DFT results

crystal; space group; system; functional; remark; ²⁵Mg isotropic hyperfine coupling constant [MHz]; axial component b of the ²⁵Mg hyperfine tensor (A∥ = A_iso + 2b) [MHz]
MgO; Fm-3m; Cd on Mg's site, charge +1, spin 1/2, about D2h symmetry, nucleus: Mg with 6 O at 2.05 to 2.12 Å, 2.12 Å from the atom with the most spin, mean of 2 alike; r2SCAN on HSE06 geometries; the isotropic part lacks core polarization; 0.51; -0.36